Computed values

Compound  Functional  Length of the new tungsten–nitrogen bond in the first reaction product [angstrom]  Mayer bond order (MBO) of the newly formed W–N bond in the first product  Hirshfeld charge of W in the first product [e]  r(H–Cl) for the bond formed in the second product [angstrom]  Mayer bond order of the second product's new hydrogen–chlorine bond
protolytic ligand substitution of WCl₆(g) with (CH₃)₃CNH₂(g) that produces W((CH₃)₃CNH)Cl₅(g) and releases HCl(g)  ωB97X-D3(BJ)  1.92  1.40  0.59  1.28  0.99